According to rev-vdW-DF2, adsorbed Si₂H₆ on Ir(111) with preadsorbed F at 7.8 atoms/nm² (surface cell area 1.03 nm²) (remark: an adsorbed state may be short-lived; only a state on top of the layer, and a chemisorbed one may have been missed; it may split as it lands) has a r(Si–H) within the adsorbate of 1.49 Å and a d_Si–Si of the adsorbed species of 2.38 Å. At the DFT (PBEsol) level, an interstitial Na atom in 3C-carborundum (F4̄3m) (at the lowest point of the migration energy curve) (remark: not checked against measurements) shows a relaxation volume of the defect with charge +1, electron chemical potential at the VBM of 14.5 Å³ and a ΔV_rel (q = +1, EF = EC) of 13.9 Å³. According to ωB97M-V//r2SCAN+rVV10, the reaction Sn(CH3)3* + F* + Al(CH3)3(g) → Sn(CH3)4* + AlF(CH3)2(g) at a top Sn atom (originally bonded to 5 O and 1 F) on rutile SnO₂(110) fluorinated to a coverage of 9.3 F atoms/nm² (1.29 nm² surface cell) (remark: not checked against measurements; a state may be metastable; sensitive to the slab's thickness; the last uptake includes an O atom's return to its site) has a reaction energy of the ligand's uptake of 0.66 eV. At the transition-state theory on rev-vdW-DF2//r2SCAN+rVV10 level, H2 adsorbed on amorphous MoO3 with 4.1 OH per nm² (a model of molybdenum's native oxide), carrying the product of O-H* + MoO2Cl2 → O-MoO2Cl* + HCl (1.46 nm² supercell) (remark: not checked against measurements; one patch of a glass that a learned potential made; the precursor's own reaction is doubtful) shows a decadic logarithm of the molecular desorption rate constant in s⁻¹ at 150 °C of 12.1, a decadic logarithm of the molecular desorption rate constant in s⁻¹ at 250 °C of 12.0, a decadic logarithm of the molecular desorption rate constant in s⁻¹ at 350 °C of 11.9 and a decadic logarithm of the molecular desorption rate constant in s⁻¹ at 450 °C of 11.8. At the PBE0-D3(BJ)//ωB97X-D3(BJ) level, gaseous TiMeCl (name: chloro(methyl)titanium) (remark: not checked against measurements; a ground state's spin is unsure) shows an electron affinity (adiabatic) of 0.78 eV and an E(neutral) − E(anion) at the anion's equilibrium geometry of 0.86 eV. At the rev-vdW-DF2 level, the reaction cyclo[CH2CH2CH2CH2CHCH]* → cyclo[CH2CH2CH2CHCHCH]* + H* on Co(0001) shows a C-H bond length in the transition state (breaking bond) of 1.48 Å, a transition-state imaginary-mode wavenumber with immobile slab atoms, sign dropped of 854 1/cm, a Q_ads^TS (Bader, net) of -0.38 e and a ΔZPE‡ (forward) of -0.13 eV. At the LAK on r2SCAN geometries level, an O atom (bonded to 3 Ga; 2.47 Å from the defect) at an O vacancy (charge 0; the missing O was bonded to 1 In, 1 Ga and 1 Zn; nearest metals Ga at 1.5 Å, Zn at 1.7 Å, In at 2.1 Å, Ga at 2.8 Å and Ga at 3.3 Å) in low-density a-InGaZnO₄ model with ρ = 5.53 g·cm⁻³ (remark: such values missed their lab check; a learned potential made the glass) shows a ¹⁷O quadrupole coupling constant (C_Q) of 5.14 MHz. At the RPBE//rev-vdW-DF2 level, the reaction Ru(cod)(CO)3* → Ru(CO)3* + cod* on Ru(0001) (cod: 1,5-cyclooctadiene) (remark: a ligand is bound by another atom than usual) shows an energy barrier for the surface reaction from the adsorbed initial state of 2.21 eV. At the transition-state theory on r2SCAN+rVV10 (no better than guessing on published processes) level, the initial uptake of (1-ethyl-1,4-cyclohexadiene)(ethylbenzene)ruthenium after the inhibitor butylphosphonic acid (100 Pa; a layer with a one-molecule gap in each cell wherever it stays, which leaves SiOCH with none) on bare Ru(0001) versus methylated amorphous SiO2 (a model of SiOCH), with 2.8 Si-CH3 and 1.4 OH per nm² (precursor at 10 Pa) (remark: this method missed its lab check on sticking probabilities; first steps on ideal surfaces, not a film's selectivity; one patch of a glass that a learned potential made; the limits are for a further step that takes 1 s or no time; the slab may have a lower form; this approach missed its lab check on selectivity; uptake on Ru(0001) may be too low; uptake on SiOCH may be too low) shows a lower bound on log10(r_uptake on Ru(0001) / r_uptake on SiOCH) at 150 °C of -42.2, a lower bound on log10(r_uptake on Ru(0001) / r_uptake on SiOCH) at 250 °C of -33.7, an upper limit of log10 of the uptake rate on Ru(0001) over that on SiOCH at 150 °C of -40.2 and an upper limit of log10 of the uptake rate on Ru(0001) over that on SiOCH at 250 °C of -29.6. According to DFT (PBEsol), randomly placed Cu atoms on Ru sites in RuAl (Pm-3m) (6.1 per 100 lattice sites, or 12% of the Ru sites) has a ρ of 7.79 g/cc and a ΔV/V0 vs. the defect-free crystal with equal site count (uncertainty ≥ 0.5 percentage points) of -0.2 %. At the r2SCAN + Boltzmann transport with a constant mean free path level, Sr₇Au₃ (P6₃mc) (geometry optimized at the r²SCAN level) (remark: not checked against measurements) shows a [ρ(B) − ρ(0)]/ρ(0) (orbital, B ⊥ J, mean of three axes, Bλ = 100 T nm) of 4.6 %, a [ρ(B) − ρ(0)]/ρ(0) (orbital, B ⊥ J, mean of three axes, Bλ = 1000 T nm) of 90 %, a longitudinal orbital magnetoresistance Δρ/ρ at Bℓ = 100 T nm, averaged over three axes of 1.7 % and a longitudinal orbital magnetoresistance Δρ/ρ at Bℓ = 1000 T nm, averaged over three axes of 23 %. According to PBEsol + defect scattering theory, an interstitial F atom in tantalum disilicide (P6₂22) (remark: not checked against measurements) has a direction-averaged residual resistivity per atomic percent in the dilute limit of 42.2 μΩ cm per at.%. At the ωB97M-V//ωB97X-D3(BJ) level, the gas-phase dissociation ZrEtCl2⁺ → ZrEtCl + Cl⁺ (remark: not checked against measurements; a ground state's spin is unsure) shows an energy change on dissociation at 0 K of 11.60 eV. According to r2SCAN+rVV10//rev-vdW-DF2, the reaction TiBr4* + SiCl3* → TiBr3* + SiBrCl3* on Si-terminated TiSi(210) (axes b < c < a) (remark: the same calculation in rev-vdW-DF2 missed its lab check; close to its periodic image, so may depend on the cell's size; a lower path, on which other bonds change too, may exist; the barrier may be too low, as DFT didn't follow the whole path) has an Ea relative to separately adsorbed reactants of 1.72 eV. According to rev-vdW-DF2//r2SCAN+rVV10, the reaction [C6H13S]* + HfCl4 → Cl* + [C6H13S]HfCl3 at a full inhibitor layer of hexanethiol (bound by HexSH + OH* → C6H13S* + H2O; 4.2 per nm²) on a-HfO₂ with a surface OH coverage of 6.7 per nm² (1.19 nm² supercell) (remark: not checked against measurements; one patch of a glass that a learned potential made; other bonds change too; the separated products may be too high) has an energy of the separated products relative to the separated reactants of 0.41 eV. According to r2SCAN+rVV10, a C atom (in a molecule with no bond to the surface; bonded to H, 2 C and Ru; one of 4 alike) of intact adsorbed tricarbonyl(1,3-cyclohexadiene)ruthenium on amorphous SiO₂ surface at a coverage of 4.1 OH per nm² (adsorbate coverage of 0.69 per nm²) (remark: one small patch, and a learned potential made the glass; the surface is metastable, as it has a lower form) has a length of the C–H bond of 1.09 Å, a smallest bond length d(C–C) of 1.43 Å, a length of the longest carbon–carbon bond of 1.51 Å, a length of the C–Ru bond of 2.23 Å and a vertical distance above the highest heavy atom of the adsorbate-free surface of 2.1 Å. According to PBEsol + Boltzmann transport with a constant relaxation time, Ca₄In₂N (I4₁/amd) (geometry optimized at the r²SCAN level) (remark: the same calculation in r2SCAN missed its lab check on Hall coefficients for a constant mean free path; so anisotropic that a polycrystal's value can lie far from the mean) has an initial slope dρ_H/dB of the ordinary Hall resistivity for B ∥ a at 295 K (negative if electron-like) of 14.9 ×10⁻¹⁰ m³/C, a low-field ordinary Hall coeff. (295 K, B ∥ c, n-type negative) of 2.91 ×10⁻¹⁰ m³/C and an ordinary Hall coefficient R0 in the weak-field limit at 295 K, averaged over directions (negative for electron-like carriers) of 10.9 ×10⁻¹⁰ m³/C. According to DFT (r2SCAN), a Ga atom (bonded to 4 O; 3.17 Å from the defect) at an O vacancy holding one H (charge -1; as H on metal; the missing O was bonded to 2 In and 1 Ga; nearest metals Ga at 1.8 Å, In at 1.8 Å, In at 2.0 Å, Ga at 3.2 Å and Ga at 3.2 Å) in amorphous indium gallium zinc oxide with an atomic ratio of In:Ga:Zn = 1:3:2 (remark: such values missed their lab check; a learned potential made the glass; it may ionize in a larger cell; metals trap two of the electrons, and in HSE06 such forms are almost never as stable as charge +1) has a ⁷¹Ga quadrupole coupling C_Q (eQV_zz/h) of 25.7 MHz and an electric field gradient asymmetry parameter of 0.23. At the ωB97M-V//ωB97X-D3(BJ) level, the gas-phase dissociative electron attachment e⁻ + SiH3(NEt2) → SiH3 + NEt2⁻ (remark: not checked against measurements) shows a thermodynamic threshold (T = 0 K) of 3.12 eV. At the r2SCAN+rVV10 level, one Rh atom on free-standing monolayer 1H-MoSe2 with two neighbouring empty Se columns (remark: this method missed its lab check) shows an E_ads at the most favorable site, referenced to the isolated atom, positive for binding of 5.42 eV, an ETS − E_free atom for penetration through the sheet of -5.05 eV, an energy change on moving one Rh atom from the bulk to its most stable site of 0.37 eV, a transition-state energy of through-layer migration, bulk rhodium as reference of 0.74 eV, an energy relative to an adatom on the pristine sheet at its deepest site of -2.72 eV and a saddle-point energy for permeation through the sheet, relative to an adatom on the pristine sheet of -2.36 eV. At the r2SCAN-D4/SMD//B3LYP-D4 level, the wet chemical oxidation of the Si-Ge bond in SiGe (cluster model Si(GeH₃)(OH)₂-GeH₃) by aqueous H₂O₂ (3 more waters included explicitly, 1 mol dm⁻³ etchant, oxidation proceeds stepwise) (remark: this method missed its lab check; ωB97M-V's barriers for Ge and SiGe are far above those from measured etch rates) shows a maximum Gibbs energy rise from the reactants or any minimum to a later transition state at 25 °C of 53.8 kJ/mol and a common logarithm of the transition-state theory (TST) rate per bond per second in 1 molar etchant at 25 °C of 3.4. At the DFT (r2SCAN) level, the Ga–vacancy pair in bcc niobium metal (at the lowest point of the migration energy curve) (remark: the same calculation in PBEsol missed its lab check) shows a lowest principal elastic dipole moment (positive sign: defect expands the lattice) of -13.4 eV, an intermediate eigenvalue of the elastic dipole tensor (positive for lattice expansion) of -13.4 eV and a largest eigenvalue of the defect force-dipole tensor (positive when the defect expands the lattice) of -10.4 eV. At the scalar-relativistic CCSD(T) level, a neutral He atom interacting with a neutral Y atom in vacuum (pair energy minus the sum of the isolated-atom energies, lowest state found) (remark: not checked against measurements) shows a pair potential V(r) at r = 2.2 Å of 0.447 eV, a pair potential V(r) at r = 2.4 Å of 0.333 eV, a pair potential V(r) at r = 2.6 Å of 0.253 eV, a pair potential V(r) at r = 2.8 Å of 0.188 eV, a pair potential V(r) at r = 3 Å of 0.136 eV and a pair potential V(r) at r = 3.25 Å of 0.088 eV. At the r2SCAN+rVV10 level, monoclinic (P21/c) HfO2 with La on 6.25% of the cation sites and W on 3.12% of the cation sites (stress-free, one quasi-random Hf29La2WO64 cell) shows a beta angle of the monoclinic unit cell of 98.9 deg and a unit-cell volume per cation site of 34.92 Å³.